Simulation summary

When Pd2CuAs (space group Fm-3m) is calculated with HISS+SOC, the cell volume per atom is 14.3 Å3/atom.
When HfVSe3Te (space group P3m1) is calculated with HSE06+D3(BJ), the largest single-site spin moment (m_max) is 1.502 μB.
We ran PBEsol on orthorhombic KCN (space group Pmmn) and found that its calculated bandgap energy is 5.00 eV.
We ran GAM on Na4AuBr3 (space group Cmmm) and found that its polycrystalline transverse sound velocity is 1.585 km/s and its θD from elastic constants is 170.9 K.
When ordered In0.75Ga0.25S (space group R3m) is calculated with HSE06+D3(BJ), the calculated minimum direct energy gap is 1.699 eV, the directionally averaged hole effective mass (harmonic mean) is 0.360 m_e, the shear modulus (VRH average) is 21.19 GPa, the E_VRH is 53.33 GPa, the elastic modulus C11 is 93.79 GPa and the elastic modulus C12 is 30.01 GPa.
When Cu2CaGeTe4 (space group I-42m) (biaxially strained by -2.4% in the (100) plane) is calculated with HSE06, the calculated bandgap energy is 1.33 eV.
When alpha-Li2O (uniaxial strain ∥ [111]: +1.5%) is calculated with LDA, the effective mass of electrons is 0.50 m_e.
When ordered Ga0.5Al0.5N (space group R-3m) (at p = 4 GPa) is calculated with r2SCAN-L, the calculated minimum direct energy gap is 3.285 eV.
We ran PET-OMAD-S (machine-learned potential) on ordered Zr3ZnAl0.5In1.5 (space group I4mm) (lattice fixed to that of Ti6Zn2AlIn3) (remark: without LO-TO splitting) and found that its highest optical phonon frequency at Γ is 356 cm⁻¹.
We ran HISS on AgLa2Y (space group I-4m2) and found that its minimum optical phonon frequency ω_min at the Γ point (imaginary modes negative) is -48.35 cm⁻¹.
When Al2PBi (space group I-42d) is calculated with PBEsol, the heat of formation is -0.19 eV per atom.
When AgSnGaF6 (space group P3) (biaxially strained by -3% in the (0001) plane) is calculated with BEEF-vdW, the E_strained − E_unstrained is 8.072 meV per atom and the average of the two in-plane principal stresses (tension taken as positive) is -2.480 GPa.
We ran LDA on Na3Ag2AuCl6 (space group C2/m) and found that its calculated bandgap energy is 3.06 eV.
We ran PBEsol on ordered In0.25Ga0.5Al0.25P0.5As0.5 (space group Cm) and found that its heat of formation is -0.34 eV per atom.
When PdAu4Sn (space group C2/m) (biaxially strained by +0.75% in the (010) plane) is calculated with HSE06, the minimum optical phonon frequency ω_min at the Γ point (imaginary modes negative) is 47.88 cm⁻¹.
When InSnF5 (space group Immm) (biaxially strained by -1.5% in the (001) plane) is calculated with r2SCAN (remark: without LO-TO splitting), the highest optical phonon frequency at Γ is 578 cm⁻¹.
When In2Al5As6P (space group R3m) is calculated with GW (G₀W₀@HSE06), the calculated bandgap energy is 1.84 eV.
When NbO (space group R-3m) is calculated with PBEsol, the DOS near EF (about ±0.2 eV) is 0.455 states/eV per atom, the average vF is 7.431 10⁵ m/s, the shear modulus (VRH average) is 147.6 GPa, the E_VRH is 375.5 GPa, the elastic modulus C11 is 476.1 GPa and the elastic modulus C12 is 243.5 GPa.
When K2SbO3F (space group I4mm) is calculated with HSE06, the ρ_calc is 4.198 g/cm^3, the average nearest-neighbor distance ⟨dNN⟩ is 2.185 angstrom, the lattice parameter a is 3.928 angstrom, the lattice parameter c is 13.69 angstrom and the ⟨d⟩ from the Sb site to its 6 NNs is 1.982 angstrom.
We ran r2SCAN on Ni2Ag2SnSb (space group P4mm) and found that its cell volume per atom is 17.0 Å3/atom.
We ran vdW-DF2 on LaYSc2Au4Al4 (space group C2/m) and found that its cell volume per atom is 22.2 Å3/atom.
We ran PBEsol on Ru7Pd (space group Im-3m) and found that its calculated bandgap energy is 0.00 eV.
We ran r2SCAN on ZrSi2CGe2 (space group Imm2) (+3% biaxial strain in the (100) plane) and found that its longest Ge–neighbour distance in the first coordination sphere is 2.539 angstrom and its perpendicular strain ε⊥ along the (100) normal is -1.270 %.
When ordered Hf0.5Zr0.5AsS (space group Imm2) is calculated with r2SCAN, the lattice parameter a is 3.626 angstrom, the lattice parameter b is 5.096 angstrom, the lattice parameter c is 12.43 angstrom, the ρ_calc is 6.996 g/cm^3 and the average nearest-neighbor distance ⟨dNN⟩ is 2.530 angstrom.
We ran PET-OMAD-S (machine-learned potential) on CdAlSbSe (space group R3m) and found that its bulk modulus K is 50 GPa.
When Nb3Mn2Pd (space group P4/mmm) is calculated with MS0, the DOS near EF (about ±0.4 eV) is 0.574 states/eV per atom.
We ran r2SCAN+SOC on CuAg (space group Pmmn) and found that its bulk modulus K is 124 GPa.
When ordered Zr0.5Ti0.5Ta2Mo3 (space group C2/m) (at p = 2.5 GPa) is calculated with PBEsol (remark: without LO-TO splitting), the highest optical phonon frequency at Γ is 261 cm⁻¹.
When Y2Au2Te (space group Amm2) is calculated with r2SCAN-L, the DOS near EF (about ±0.4 eV) is 0.827 states/eV per atom.
When ordered AgTe0.5S0.5 (space group Cmc21) is calculated with HSE06, the cell volume per atom is 25.6 Å3/atom.
When BeAl2Te4 (space group I-4) is calculated with PBEsol, the orientationally averaged refractive index in the long-wavelength limit is 2.903.
We ran r2SCAN on LiTlMoF6 (space group P312) and found that its cell volume per atom is 16.5 Å3/atom.